scandium indium nitride (Sc<sub>2</sub>InN<sub>3</sub>) [Cmcm, orthorhombic] by HSEsol → calculated smallest direct gap 1.951 eV
potassium magnesium cadmium arsenide (KMg<sub>2</sub>Cd<sub>2</sub>As<sub>3</sub>) [R-3m, rhombohedral], (11-20) face, 11.0 Å film by DFT-HSE06 → calculated smallest direct gap 1.259 eV